## KScZr2O6 in Amm2
LAK results
volume: 14 A^3/atom